Computed values

1. PdPtSi2 [P21/m], 1 + 1 superlattice: DFT (PBEsol) average distance d_avg from Pt to the 10 nearest atoms 2.659 Å, average distance d_avg from Pd to the 10 nearest atoms 2.656 Å
2. GePdPtSi [Pm], periodic 2/2 multilayer: r2SCAN meta-GGA average distance d_avg from Pt to the 10 nearest atoms 2.715 Å, average distance d_avg from Pd to the 10 nearest atoms 2.705 Å